We ran HSE06 ΔSCF on an O atom (bonded to 1 S at 1.59 Å and 2 Al at 1.83 to 2.13 Å; bonded to the added S; 1.7 Å into the amorphous Al2O3 from the interface) at an O vacancy with added S (charge +6; 0.9 Å into the amorphous Al2O3 from the interface) in a stack of amorphous Al2O3 on amorphous InGaZn4O7 (remark: atoms' shifts narrowly missed their lab check; one small model of the interface; includes a wider rearrangement of the stack; an unsure alignment; atoms move off their sites; the passivant doesn't stay bonded at the defect) and found that its O 1s core-level shift relative to the same atom in the defect-free structure is 3.34 eV.